Calculated properties

[ωB97X-D3(BJ)] gaseous InH(NMe2)2⁺, doublet, cation of: bis(dimethylamido)hydridoindium: lowest Hirshfeld spin population on one dimethylamido ligand = 0.02, highest Hirshfeld spin population on one dimethylamido ligand = 0.97
[ωB97X-D3(BJ)] gaseous SiMe(NMe2)2, name: bis(dimethylamido)(methyl)silicon: lowest Hirshfeld spin population on one dimethylamido ligand = 0.11, highest Hirshfeld spin population on one dimethylamido ligand = 0.13